{"formula": "wurtzite GaN", "case": "Pt-for-Ga substitution (Pt_{Ga}), charge +2, spin 1/2, about Cs symmetry, nucleus: Ga with 4 N at 1.92 to 1.97 Å, 3.29 Å from the atom with the most spin, mean of 2 alike", "xc": "hybrid DFT (HSE06)", "quadrupole coupling eQVzz/h of ⁶⁹Ga [MHz]": 20.0, "field-gradient asymmetry η": 0.27, "net spin on the atom (in its Voronoi cell) [electrons]": 0.009, "net p spin on the atom (in its PAW sphere) [electrons]": 0.003, "net d spin on the atom (in its PAW sphere) [electrons]": 0.007}
{"formula": "beta-Ga2O3", "sg": "C2/m", "case": "Br-for-O substitution (Br_{O}), charge +2, spin 1/2, on the O site with 3 Ga at a mean 1.91 Å, about C1 symmetry, nucleus: Ga with 5 O at 1.90 to 2.07 Å and 1 Br at 2.49 Å, 3.83 Å from the atom with the most spin", "xc": "r2SCAN on HSE06 geometries", "remark": "this charge is never the stable one", "quadrupole coupling eQVzz/h of ⁶⁹Ga [MHz]": -9.13, "net spin on the atom (in its Voronoi cell) [electrons]": -0.001}